Simulation summary

Compound & Symmetry & System & Theory & Remark & Isotropic ¹⁷⁷Hf hyperfine coupling a [MHz] & Axial ¹⁷⁷Hf hyperfine coupling b (A∥ = a + 2b) [MHz] \\
\hline
HfO2 & Pca21 & Si on Hf's site next to a vacancy of O, charge +1, spin 1/2, on the O site with 4 Hf at a mean 2.18 Å, about C1 symmetry, nucleus: Hf with 6 O at 2.02 to 2.26 Å, with the most spin & PBEsol on HSE06 geometries & hardly checked against measurements for such a metal; the electron may be partly the host's own; the orbital term is left out, and may be large; the isotropic part lacks core polarization & 153 & 12.0 \\
ordered Hf$_{0.5}$Zr$_{0.5}$O$_{2}$ & Pc & lanthanum at the hafnium position complexed with tantalum at the hafnium position, polar orthorhombic phase, Hf and Zr in alternate (001) planes, charge +1, spin 1/2, about C1 symmetry, nucleus: Hf with 7 O at 2.03 to 2.26 Å, 2.1 Å from the atom with the most spin & r2SCAN on HSE06 geometries & a lower, rearranged state exists; the isotropic part lacks core polarization & -21.8 & -0.84 \\